Simulation summary

When Nb$_4$SiC$_2$As (space group P-6m2) is calculated with r2SCAN, the heat of formation is -0.67 eV atom⁻¹.
We ran r2SCAN on NbSiP (space group I4/mmm) and found that its average imaginary part of the interband relative permittivity (800–2500 nm) is 28.
When Ag$_2$ScAlO$_4$ (space group P-3m1) is calculated with r2SCAN, the B$_0$ is 150 GPa.
When Cr$_2$PaNpO$_8$ (space group C2) is calculated with r2SCAN+U shifted to the HSE06 gap, the refractive index in the long-wavelength limit is 2.28, the clamped-ion dielectric permittivity ε(∞) is 5.18, the refractive index n (λ = 589 nm) is 2.36, the long-wavelength Δn is 0.255, the birefringence at a wavelength of 589 nm is 0.293 and the Abbe number is 19.